Simulation summary

crystal & system & theory & remark & result \\
\hline
unsupported (010) nanosheet comprising 5 cationic layers of orthorhombic Pbcn-HfO₂ & pristine surface, indexed using lattice parameters 4.9, 5.7 and 5.2 Å & HSE06 on r2SCAN+rVV10 geometries & not checked against measurements; the k-mesh can miss a band edge & ionization energy averaged over both surfaces 8.02 eV; electron affinity averaged over both surfaces 2.24 eV; computed band gap E_g (counting any surface states) 5.78 eV \\
isolated slab with 8 metal-atom layers built from bulk ferroelectric Pca21 Hf₀.₅Zr₀.₅O₂ in the (011) orientation & polar axis c, Hf and Zr in alternate planes, with 1 × (3 O replaced by 2 N) on each face per 37 Å² cell & one-shot HSE06 on r2SCAN+rVV10 orbitals and geometries & not checked against measurements; the k-mesh can miss a band edge & IP of the P+ surface 5.46 eV; ionisation energy I of the surface with negative bound charge 6.04 eV; electron affinity of the positive polar surface 1.91 eV; E_vac − E_CBM at the negative polar face 2.49 eV; computed band gap E_g (counting any surface states) 3.55 eV \\
isolated slab with 10 metal-atom layers built from bulk ferroelectric Pca21 ZrO₂ in the (111) orientation & polar axis along c, 4 H₂O adsorbed on each surface and 1 H⁺ transferred from the positive to the negative surface per 46 Å² cell & r2SCAN+rVV10 & the same calculation in HSE06 missed its lab check; some molecules are loosely bound and turn easily; sensitive to the arrangement of H; the k-mesh can miss a band edge & IE from the bulk valence band edge (P⁺ face) 6.35 eV; E_vac − E_VBM(bulk) at the negative polar surface 5.30 eV \\